DFT results

Formula; System; Functional; Remark; Result
reaction Ru(dmbd)(CO)3* → Ru(CH3C(CH)C(CH2)CH3)(CO)3* + H* on Ru(0001) precovered with 3.8 NH per nm²; 1.59 nm² cell, dmbd: 2,3-dimethylbutadiene; harmonic transition-state theory on rev-vdW-DF2; "this method missed its lab check on clean surfaces' barriers; DFT didn't follow the whole path; may be too fast, as any rise to the separated fragments isn't counted"; "log10 of the forward rate constant in s⁻¹ (200 °C) 9.6; log10 of the forward rate constant in s⁻¹ (300 °C) 10.3; log10 of the forward rate constant in s⁻¹ (400 °C) 10.9; log10 of the reaction probability per collision from the gas (300 °C, if the layer doesn't block it) 0.0"
decomposition of the BO adsorbate to B and O adatoms on molybdenum (321); -; harmonic transition-state theory on r2SCAN+rVV10//rev-vdW-DF2; the same calculation in rev-vdW-DF2 missed its lab check on barriers; "log10 of the forward rate constant in s⁻¹ (200 °C) 3.4; log10 of the forward rate constant in s⁻¹ (300 °C) 5.0; log10 of the forward rate constant in s⁻¹ (400 °C) 6.2; log10 of the backward rate constant in s⁻¹ (300 °C, per site at unit coverages) 4.9"
the reaction SiH(CH3)2* → SiHCH3* + CH3* on Ni(111); -; harmonic transition-state theory on optB88-vdW//rev-vdW-DF2; the same calculation in rev-vdW-DF2 missed its lab check on barriers; "log10 of the forward rate constant in s⁻¹ (200 °C) 5.3; log10 of the forward rate constant in s⁻¹ (300 °C) 6.5; log10 of the forward rate constant in s⁻¹ (400 °C) 7.3; log10 of the backward rate constant in s⁻¹ (300 °C, per site at unit coverages) 7.4"
the reaction Pt(CH3)* + H* → Pt* + CH4* on Si-terminated PtSi(011) (axes b < a < c); -; harmonic transition-state theory on r2SCAN+rVV10//rev-vdW-DF2; "the same calculation in rev-vdW-DF2 missed its lab check on barriers; the saddle is only one stage's, and another may be higher; DFT didn't follow the whole path"; "log10 of the forward rate constant in s⁻¹ (200 °C, per site at unit coverages) 3.7; log10 of the forward rate constant in s⁻¹ (300 °C, per site at unit coverages) 5.4; log10 of the forward rate constant in s⁻¹ (400 °C, per site at unit coverages) 6.7; log10 of the backward rate constant in s⁻¹ (300 °C, per site at unit coverages) 11.1"
dissociation of adsorbed C2H6 into adsorbed C2H5 and H on the Al/Ir-terminated IrAl(110) surface; -; harmonic transition-state theory on optB88-vdW//rev-vdW-DF2; the same calculation in rev-vdW-DF2 missed its lab check on barriers; "log10 of the forward rate constant in s⁻¹ (200 °C) 4.6; log10 of the forward rate constant in s⁻¹ (300 °C) 5.7; log10 of the forward rate constant in s⁻¹ (400 °C) 6.5; log10 of the backward rate constant in s⁻¹ (300 °C, per site at unit coverages) 6.1; log10 of the reaction probability per collision from the gas (300 °C) -5.9"
the reaction CH* → C* + H* on Al/Sc-terminated Al3Sc(111) precovered with 14.6 N per nm²; 1.16 nm² cell; harmonic transition-state theory on r2SCAN+rVV10//rev-vdW-DF2; "the same calculation in rev-vdW-DF2 missed its lab check on clean surfaces' barriers; the surface itself rearranges; the layer rearranges into a lower form than its reference; the layer has a lower arrangement that the search missed; the barrier may be too high, as the path starts above the reactants' lowest state; counts from the reactant's rearranged layer; may include a further rebuilding of the surface"; "log10 of the forward rate constant in s⁻¹ (200 °C) -6.3; log10 of the forward rate constant in s⁻¹ (300 °C) -2.8; log10 of the forward rate constant in s⁻¹ (400 °C) -0.4"
the reaction Rh(C2H4)2(Cp)* → Rh(C2H4)(Cp)* + C2H4* on Rh(111); -; harmonic transition-state theory on RPBE//rev-vdW-DF2; "a lower path, on which other bonds change too, may exist; the reactant is unbound in this method, so this means little"; "log10 of the forward rate constant in s⁻¹ (200 °C) -2.1; log10 of the forward rate constant in s⁻¹ (300 °C) 0.5; log10 of the forward rate constant in s⁻¹ (400 °C) 2.4"
C2H4(a) → CH2CH(a) + H(a) on the Ir(111) surface with a preadsorbed carbon density of 3.9 atoms/nm²; 1.03 nm² surface supercell; harmonic transition-state theory on RPBE//rev-vdW-DF2; the search may have missed a lower arrangement of the layer; "log10 of the forward rate constant in s⁻¹ (200 °C) 8.1; log10 of the forward rate constant in s⁻¹ (300 °C) 8.9; log10 of the forward rate constant in s⁻¹ (400 °C) 9.5"
reaction Si(CH3)2(OCH(CH2N(CH3)2)(CH3))* → Si(CH3)(OCH(CH2N(CH3)2)(CH3))* + CH3* on Cu(111); -; harmonic transition-state theory on optB88-vdW//rev-vdW-DF2; the same calculation in rev-vdW-DF2 missed its lab check on barriers; "log10 of the forward rate constant in s⁻¹ (200 °C) 1.8; log10 of the forward rate constant in s⁻¹ (300 °C) 3.9; log10 of the forward rate constant in s⁻¹ (400 °C) 5.3; log10 of the backward rate constant in s⁻¹ (300 °C, per site at unit coverages) 9.9"
dissociation of adsorbed SiH3 into SiH2* and H* on Si-terminated Mo3Si(110); -; harmonic transition-state theory on rev-vdW-DF2; this method missed its lab check on barriers; "log10 of the forward rate constant in s⁻¹ (200 °C) 11.9; log10 of the forward rate constant in s⁻¹ (300 °C) 12.1; log10 of the forward rate constant in s⁻¹ (400 °C) 12.3"
Ta(NH3)Br* → TaBr* + NH3* on the N-terminated ε-TaN(10-11) surface; -; harmonic transition-state theory on optB88-vdW//rev-vdW-DF2; "the same calculation in rev-vdW-DF2 missed its lab check on barriers; the barrier may be too low, as DFT didn't follow the whole path; the saddle is mainly another motion than the bond's breaking"; "log10 of the forward rate constant in s⁻¹ (200 °C) 8.8; log10 of the forward rate constant in s⁻¹ (300 °C) 9.4; log10 of the forward rate constant in s⁻¹ (400 °C) 9.8; log10 of the backward rate constant in s⁻¹ (300 °C, per site at unit coverages) 6.2"
reaction TiCpCl* → Ti(Cp)* + Cl* on Al-terminated γ-TiAl(110); -; harmonic transition-state theory on rev-vdW-DF2; this method missed its lab check on barriers; "log10 of the forward rate constant in s⁻¹ (200 °C) 8.3; log10 of the forward rate constant in s⁻¹ (300 °C) 9.1; log10 of the forward rate constant in s⁻¹ (400 °C) 9.7; log10 of the backward rate constant in s⁻¹ (300 °C, per site at unit coverages) 10.6"
formation of MoO(HCl)(NH2)* from MoO(NH3)Cl* on the Mo/N-terminated (001) surface of β-Mo2N; -; harmonic transition-state theory on optB88-vdW//rev-vdW-DF2; "the same calculation in rev-vdW-DF2 missed its lab check on barriers; only an estimate, as no saddle converged"; "log10 of the forward rate constant in s⁻¹ (200 °C) -11.7; log10 of the forward rate constant in s⁻¹ (300 °C) -7.1; log10 of the forward rate constant in s⁻¹ (400 °C) -3.8; log10 of the backward rate constant in s⁻¹ (300 °C) 10.5"
reaction iPr-dad* → 2 CH3CH(CH3)NCH* on Ni/Si-terminated NiSi(111); iPr-dad: 1,4-diisopropyl-1,4-diazabutadiene; harmonic transition-state theory on optB88-vdW//rev-vdW-DF2; "the same calculation in rev-vdW-DF2 missed its lab check on barriers; the surface itself rearranges; the barrier may be too low, as DFT didn't follow the whole path"; "log10 of the forward rate constant in s⁻¹ (200 °C) 7.8; log10 of the forward rate constant in s⁻¹ (300 °C) 8.9; log10 of the forward rate constant in s⁻¹ (400 °C) 9.6"
dissociation of adsorbed SiHCl into SiH* and Cl* on Si-terminated CoSi2(111); -; harmonic transition-state theory on RPBE//rev-vdW-DF2; the barrier may be too low, as DFT didn't follow the whole path; "log10 of the forward rate constant in s⁻¹ (200 °C) 3.3; log10 of the forward rate constant in s⁻¹ (300 °C) 5.0; log10 of the forward rate constant in s⁻¹ (400 °C) 6.1; log10 of the backward rate constant in s⁻¹ (300 °C, per site at unit coverages) 6.0"
reaction chd* → cyclo[CH2CHCHCHCHCH]* + H* on N/Ti-terminated TiN(100); chd: 1,3-cyclohexadiene; harmonic transition-state theory on r2SCAN+rVV10//rev-vdW-DF2; the same calculation in rev-vdW-DF2 missed its lab check on barriers; "log10 of the forward rate constant in s⁻¹ (200 °C) 2.9; log10 of the forward rate constant in s⁻¹ (300 °C) 4.6; log10 of the forward rate constant in s⁻¹ (400 °C) 5.7; log10 of the backward rate constant in s⁻¹ (300 °C, per site at unit coverages) 3.8; log10 of the reaction probability per collision from the gas (300 °C) -4.0"
the reaction chain-C6* → CCCC* + C2* on Ru/Si-terminated CsCl-type RuSi(110); chain-C6: a chain of bare carbon atoms; harmonic transition-state theory on RPBE//rev-vdW-DF2; "the surface itself rearranges; a much lower path may exist"; "log10 of the forward rate constant in s⁻¹ (200 °C) -10.1; log10 of the forward rate constant in s⁻¹ (300 °C) -6.2; log10 of the forward rate constant in s⁻¹ (400 °C) -3.4; log10 of the backward rate constant in s⁻¹ (300 °C, per site at unit coverages) 3.0"
reaction NH* → H* + N* on Sc/Si-terminated ScSi(010) (axes c < a < b); -; harmonic transition-state theory on rev-vdW-DF2; "this method missed its lab check on barriers; the program warned about an electronic state"; "log10 of the forward rate constant in s⁻¹ (200 °C) 1.0; log10 of the forward rate constant in s⁻¹ (300 °C) 3.2; log10 of the forward rate constant in s⁻¹ (400 °C) 4.7"
the reaction CHNH* → CNH* + H* on Si-terminated TiSi(210) (axes b < c < a); -; harmonic transition-state theory on rev-vdW-DF2; this method missed its lab check on barriers; "log10 of the forward rate constant in s⁻¹ (200 °C) 6.4; log10 of the forward rate constant in s⁻¹ (300 °C) 7.8; log10 of the forward rate constant in s⁻¹ (400 °C) 8.7; log10 of the backward rate constant in s⁻¹ (300 °C, per site at unit coverages) 9.8"
bond cleavage in adsorbed CH2CH yielding C2H2* + H* on the Mo/Si termination of tetragonal MoSi2(110); -; harmonic transition-state theory on RPBE//rev-vdW-DF2; -; "log10 of the forward rate constant in s⁻¹ (200 °C) 9.6; log10 of the forward rate constant in s⁻¹ (300 °C) 10.2; log10 of the forward rate constant in s⁻¹ (400 °C) 10.6; log10 of the backward rate constant in s⁻¹ (300 °C, per site at unit coverages) 6.6"
bromine loss from adsorbed SiBrI (SiBrI* → SiI* + Br*) on the Si/Ti-terminated C54-TiSi2(131) slab with bulk axes a < b < c; -; harmonic transition-state theory on optB88-vdW//rev-vdW-DF2; "the same calculation in rev-vdW-DF2 missed its lab check on barriers; a bond is so stretched that an adsorbate may be little more than its pieces; the barrier may be far too high, as the path may not begin at the reactant's lowest pose; the saddle is mainly another motion than the bond's breaking"; "log10 of the forward rate constant in s⁻¹ (200 °C) 4.0; log10 of the forward rate constant in s⁻¹ (300 °C) 5.5; log10 of the forward rate constant in s⁻¹ (400 °C) 6.6"
dissociation of adsorbed CH2CHCH2 into adsorbed CH2CHCH and H on the Al/Rh-terminated RhAl(110) surface; -; harmonic transition-state theory on optB88-vdW//rev-vdW-DF2; the same calculation in rev-vdW-DF2 missed its lab check on barriers; "log10 of the forward rate constant in s⁻¹ (200 °C) 2.3; log10 of the forward rate constant in s⁻¹ (300 °C) 4.1; log10 of the forward rate constant in s⁻¹ (400 °C) 5.4; log10 of the backward rate constant in s⁻¹ (300 °C, per site at unit coverages) 8.3"
CH3O(a) → HCHO(a) + H(a) on the Co(0001) facet; -; harmonic transition-state theory on optB88-vdW//rev-vdW-DF2; the same calculation in rev-vdW-DF2 missed its lab check on barriers; "log10 of the forward rate constant in s⁻¹ (200 °C) 3.7; log10 of the forward rate constant in s⁻¹ (300 °C) 5.3; log10 of the forward rate constant in s⁻¹ (400 °C) 6.5; log10 of the backward rate constant in s⁻¹ (300 °C, per site at unit coverages) 8.6"
dissociation of adsorbed CH3NH into CH2NH* and H* on Si-terminated TaSi2(10-12); -; harmonic transition-state theory on optB88-vdW//rev-vdW-DF2; the same calculation in rev-vdW-DF2 missed its lab check on barriers; "log10 of the forward rate constant in s⁻¹ (200 °C) -3.5; log10 of the forward rate constant in s⁻¹ (300 °C) -0.7; log10 of the forward rate constant in s⁻¹ (400 °C) 1.3"
the reaction CH3CC* → CH2CC* + H* on Si-terminated MnP-type RhSi(011) (axes b < a < c); -; harmonic transition-state theory on RPBE//rev-vdW-DF2; -; "log10 of the forward rate constant in s⁻¹ (200 °C) -5.9; log10 of the forward rate constant in s⁻¹ (300 °C) -2.6; log10 of the forward rate constant in s⁻¹ (400 °C) -0.3; log10 of the backward rate constant in s⁻¹ (300 °C, per site at unit coverages) 5.5"